Calculated properties

At the HSE12s level, CoIn2 (Fddd) (at 10 GPa) shows a density of states N(E) averaged over approximately E_F ± 0.4 eV of 0.405 states/eV per atom.

At the r2SCAN level, W3NbS6Te2 (Imm2) (with the lattice vectors of W3VS6Te2) shows a density of states N(E) averaged over approximately E_F ± 0.4 eV of 0.282 states/eV per atom.

At the r2SCAN level, In2Al6N4Sb3As (Cm) (with the lattice vectors of Ga2Al6N4Sb3As) shows a density of states N(E) averaged over approximately E_F ± 0.4 eV of 0.259 states/eV per atom.

According to PBEsol, MnSn4 (Fmmm) has a density of states N(E) averaged over approximately E_F ± 0.4 eV of 0.589 states/eV per atom and a largest on-site spin moment of 2.491 μ_B.